Calculated properties

crystal & symmetry & functional & per-atom electron population of the occupied Ti(3d) states & occupied Ti 3d band center relative to the Fermi level [eV] & per-atom electron population of the occupied Ni(3d) states & occupied Ni 3d band center relative to the Fermi level [eV] & per-atom electron population of the occupied B(2p) states & occupied B 2p band center relative to the Fermi level [eV] \\
\hline
TiNiB & Cmcm & DFT (r2SCAN) & 2.9 & -2.45 & 8.8 & -1.95 & 2.7 & -4.06 \\